Calculated properties

## cubic Pt in Fm3̄m, (111)[11̄0] shear loading, all other σij = 0
r²SCAN results
remark: a lower, probably false magnetic state was set aside
d_min(Pt–Pt) at peak stress (neighbor pairs of the unstrained lattice): 2.76 Å
max. Pt-Pt interatomic distance at max. stress (zero-strain neighbor list): 2.86 Å